Computed values

| Crystal | System | Theory | Remark | Quadrupole coupling C_Q of ¹⁷O [MHz] |
|---|---|---|---|---|
| low-density non-crystalline InGaZnO4 (mass density 5.24 g/cm³) | O atom (bonded to 1 In, 1 Ga and 1 Zn; 3.40 Å from the defect) at an O vacancy (charge 0; the missing O was bonded to 2 In and 1 Zn; nearest metals In at 1.8 Å, Zn at 2.1 Å, In at 2.5 Å, Ga at 3.1 Å and Ga at 3.6 Å) | HSE06 on r2SCAN geometries | such values missed their lab check; a learned potential made the glass | -4.16 |